First-principles data

Rh (space group Fm-3m), (111) cleavage through a layer of substitutional Ag on Rh sites, 1 Ag per 4 primitive in-plane unit cells (planar density 4.0 × 10¹⁴ cm⁻²), electrically neutral cell, fracture plane between layers initially 2.19 Å apart
functional: r2SCAN+rVV10 on r2SCAN geometries
remark: not checked against measurements; r2SCAN probably overstates the clean faces' magnetism
energy per unit cross-sectional area to cleave into two relaxed surfaces: 4.66 J/m²

NiSi (space group Pnma), brittle cleavage parallel to the (100) crystallographic plane, stepped cleavage of the MnP type (b < a < c) in a 6.49 × 6.49 Å mesh with an included angle of 118°
functional: r2SCAN+rVV10 on r2SCAN geometries
remark: not checked against measurements; may depend on the slab's thickness
relaxed work of separation W_sep for the lowest-energy structure found with r2SCAN (both surfaces combined): 4.84 J/m²

Ir (space group Fm-3m), cleavage through a sheet of interstitial H in the (111) plane, 15.63 H per nm² or 1 per primitive cell of the plane, neutral cell, cut between atomic planes 2.22 Å apart
functional: PBEsol on rescaled r2SCAN geometries
remark: not checked against measurements
energy per unit cross-sectional area to cleave into two relaxed surfaces: 1.893 J/m²

CuAu (space group P4/mmm), brittle cleavage parallel to the (111) crystallographic plane, tetragonal L1_0, initial layer spacing d = 2.23 Å across the cleavage plane, two mixed Cu/Au-terminated surfaces
functional: PBEsol on rescaled r2SCAN geometries
remark: not checked against measurements
relaxed work of separation W_sep in the 1×1 surface cell (both surfaces combined): 2.47 J/m²
sum of the unrelaxed surface energies of the two cleavage faces (γ1 + γ2): 2.51 J/m²
σ_max of the rigid traction–separation curve (estimated at the r²SCAN peak position): 19.0 GPa

BeO (space group P63mc), brittle cleavage parallel to the (10-10) crystallographic plane, wurtzite, cleaved across the 1.56 Å interlayer spacing, mixed Be/O termination on both faces
functional: r2SCAN+rVV10 on r2SCAN geometries
remark: not checked against measurements
relaxed work of separation W_sep in the 1×1 surface cell (both surfaces combined): 3.29 J/m²
sum of the unrelaxed surface energies of the two cleavage faces (γ1 + γ2): 5.27 J/m²
σ_max of the rigid traction–separation curve (estimated at the r²SCAN peak position): 42.1 GPa

TiB2 (space group P6/mmm), brittle cleavage parallel to the (10-10) crystallographic plane, structure type: AlB2, bulk layer spacing at the cut: 0.87 Å, terminations of the two faces: B/Ti
functional: PBEsol on rescaled r2SCAN geometries
remark: not checked against measurements
relaxed work of separation W_sep in the 1×1 surface cell (both surfaces combined): 9.86 J/m²
sum of the unrelaxed surface energies of the two cleavage faces (γ1 + γ2): 10.78 J/m²
σ_max of the rigid traction–separation curve (estimated at the r²SCAN peak position): 70.0 GPa

CuPd (space group Pm-3m), brittle cleavage parallel to the (110) crystallographic plane, interlayer spacing 2.11 Å at the cut, mixed Cu/Pd termination on both faces
functional: RPBE on rescaled r2SCAN geometries
remark: not checked against measurements
relaxed work of separation W_sep in the 1×1 surface cell (both surfaces combined): 2.36 J/m²
sum of the unrelaxed surface energies of the two cleavage faces (γ1 + γ2): 2.37 J/m²
σ_max of the rigid traction–separation curve (estimated at the r²SCAN peak position): 18.7 GPa

SrO (space group Fm-3m), brittle cleavage parallel to the (100) crystallographic plane, interlayer spacing 2.58 Å at the cut, mixed Sr/O termination on both faces
functional: PBEsol on rescaled r2SCAN geometries
remark: not checked against measurements
relaxed work of separation W_sep in the 1×1 surface cell (both surfaces combined): 1.13 J/m²
sum of the unrelaxed surface energies of the two cleavage faces (γ1 + γ2): 1.183 J/m²
σ_max of the rigid traction–separation curve (estimated at the r²SCAN peak position): 9.09 GPa